Computed values

| Formula | Theory | Remark | Energy change of the surface reaction, each species adsorbed on its own [eV] |
|---|---|---|---|
| *H2O + *I → *HI + *OH on Ir(111) | optB88-vdW//rev-vdW-DF2 | not checked against measurements | 1.94 |